{"compound": "InGaZnO4 in a low-density amorphous state at 5.24 g/cm³", "system": "O atom (bonded to 1 In and 2 Zn at 1.86 to 2.05 Å), pristine structure from quench run 8", "method": "r2SCAN with semicore states", "remark": "such values missed their lab check; a learned potential made the glass", "quadrupole coupling C_Q of ¹⁷O [MHz]": 5.27}